Computed values

With r2SCAN meta-GGA, we obtain for CaMg2Zn2Ga2 (R-3m, No. 166) a N(EF) of 0.23 per eV per atom.